Computed values

According to r2SCAN, orthorhombic Sr3MgGeN4 (space group Pnna) has a vibrational Helmholtz energy A_vib at 50 K of 56 meV atom⁻¹, a vibrational Helmholtz energy A_vib at 100 K of 54 meV atom⁻¹, a vibrational Helmholtz energy A_vib at 200 K of 42 meV atom⁻¹, a vibrational Helmholtz energy A_vib at 298 K of 22 meV atom⁻¹, a vibrational Helmholtz energy A_vib at 600 K of -78 meV atom⁻¹ and a vibrational Helmholtz energy A_vib at 1000 K of -267 meV atom⁻¹.
At the r2SCAN+SOC level, hole carriers in antarcticite (CaCl2·6H2O) shows a thermopower at 300 K for a doping level of 1e+18 cm⁻³ of 698 uV/K, a thermopower at 300 K for a doping level of 1e+19 cm⁻³ of 500 uV/K, a thermopower at 300 K for a doping level of 1e+20 cm⁻³ of 304 uV/K and a thermopower at 300 K for a doping level of 1e+21 cm⁻³ of 123 uV/K.
According to r2SCAN+rVV10 and r2SCAN, monoclinic ordered CuInTe1.5S0.5 (space group C2) (remark: signs depend on the cell's orientation) has a d14 coefficient of 1.0 pC/N, a d16 coefficient of -1.2 pC/N, a d21 coefficient of 0.3 pC/N, a d22 coefficient of 0.1 pC/N, a d23 coefficient of 0.8 pC/N and a d25 coefficient of -0.1 pC/N.
At the r2SCAN level, cubic Zn3BeSe4 (space group P-43m) shows a largest longitudinal piezoelectric stress constant of 0.05 C/m2, a largest longitudinal piezoelectric charge coefficient of 0.5 pC/N, a largest shear piezoelectric strain coefficient of 0.9 pC/N, an abs(dh) of 0.0 pC/N, a largest longitudinal piezoelectric voltage constant of 6.7 mV m/N and a largest squared thickness coupling factor of 0.0 %.